ordered Hg0.75Zn0.25Se0.25S0.25Te0.5 in Amm2, No. 38
functional: PET-MAD-S 1.6+D3(BJ) (machine-learned potential)
average volume per atom: 29 Å3/atom

MgScCu in Cmcm, No. 63
functional: DFT (LDA)
density of states N(E) averaged over approximately EF ± 0.2 eV: 0.773 states/eV per atom